Computed values

Q: What does rMS-RPBEl give for AgTlTe (space group Cmcm)?
A: The CBM effective mass is 0.09 m0.

Task: estimate the DFT (r2SCAN) result for CsRb₃Se₂ (space group P-4m2, no. 115).
Answer: CBM effective mass 0.34 m0

Q: What does r2SCAN+D3(BJ) give for Mg₂Ga₂O₅ (space group R3m, no. 160)?
A: The CBM effective mass is 0.29 m0.

Task: estimate the DFT (PBEsol) result for Cd₃Zn₂SeTe₄ (space group R3m, no. 160).
Answer: CBM effective mass 0.06 m0

Task: estimate the DFT (LDA) result for MgGa2SeS2Te (space group P1).
Answer: CBM effective mass 0.19 m0

Q: What does r2SCAN+D3(BJ) give for KB₂AsO₆ (space group R-3, no. 148)?
A: The CBM effective mass is 1.01 m0.

Task: estimate the r2SCAN+D3(BJ)-ATM result for CsSbCl6 (space group R-3).
Answer: CBM effective mass 1.18 m0

Task: estimate the LAK result for Cs₂Mg₂PAs (space group P4mm, no. 99).
Answer: CBM effective mass 0.49 m0